DFT-r2SCAN predicts that an O atom (bonded to 2 In and 2 Zn at 1.95 to 2.21 Å) in low-density non-crystalline InGaZnO₄ (mass density 5.53 g/cm³) (sample 6, generated by quenching, no defect introduced) (remark: such values missed their lab check; a learned potential made the glass) has a ¹⁷O quadrupole coupling C_Q (eQV_zz/h) of 1.72 MHz and a η (EFG) of 0.63.